Computed values

formula; space group; theory; remark; mixing enthalpy with respect to Imma CaTiO3 and Imma SrTiO3 [meV/atom]
SrCaTi2O6; Imm2; r2SCAN+D3(BJ); doubtful: the cell and its end members may not have kept one structure; 10.25